{"compound": "splitting of CCHCHCCCO* into co-products CCHCHCC* and CO* on the (211) face of rhodium", "method": "rev-vdW-DF2", "C-C distance in the transition state (breaking bond) [Å]": 1.75, "magnitude of the transition state's imaginary frequency (rigid slab) [cm-1]": 385, "net Bader charge on the adsorbate in the transition state [e]": -0.91, "zero-point correction to the forward barrier [eV]": -0.05}
{"compound": "amorphous SiO2 with 4.1 OH per nm²", "system": "gain peak (mostly the Si-H stretch of SiH3 bonded to O; the highest in wavenumber of 3 such) in the infrared difference spectrum (after less before, reacting groups only, field normal to the surface, 20 cm-1 line width) of the step O-H* + SiH3(NiPr2) → O-SiH3* + HNiPr2, 1.5 nm² cell", "method": "r2SCAN+rVV10", "remark": "not checked against measurements; one small patch, and a learned potential made the glass; the product may have lower forms", "infrared intensity gained (per cell, as that of one line of the same height) [km/mol]": 59}